{"formula": "ordered AlSb₀.₁₂₅As₀.₈₇₅", "sg": "F4̄3m, #216", "case": "P(As) center, site 24g of an ordered alloy, 4 Al neighbours, ⟨d⟩ = 2.47 Å", "xc": "HSE", "distance from the P atom to its nearest neighbour, Al (charge 0) [Å]": 2.39, "displacement of the P atom from the lattice site (charge 0) [Å]": 0.00}